Crystal & Case & Functional & Remark & log10(R_W(110)/R_Si$_{3}$N$_{4}$) for uptake at 150 °C & log10(R_W(110)/R_Si$_{3}$N$_{4}$) for uptake at 250 °C & log10(R_W(110)/R_Si$_{3}$N$_{4}$) for uptake at 350 °C \\
\hline
bare W(110) vs. amorphous Si$_{3}$N$_{4}$ (4.3 nm⁻² NH$_{2}$, 4.3 nm⁻² NH) & initial uptake of (cyclopentadienyl)tris(dimethylamido)hafnium with no inhibitor, P$_{prec}$ = 10 Pa & transition-state theory on optB88-vdW//r2SCAN+rVV10 (no better than guessing on published processes) & r2SCAN+rVV10 missed its lab check on sticking probabilities; first steps on ideal surfaces, not a film's selectivity; one patch of a glass that a learned potential made; the slab has a lower form; this approach missed its lab check on selectivity; uptake on Si3N4 may be too low; uptake on W(110) may be too high & 1.1 & 2.4 & 3.3 \\